LiNa2AgI4 in I-42m by HSE06 (remark: doubtful: it includes the strain energy of another functional's geometry) → mixing energy relative to LiAg3I4 and LiNa3I4 in the I-42m structure 5.078 meV per atom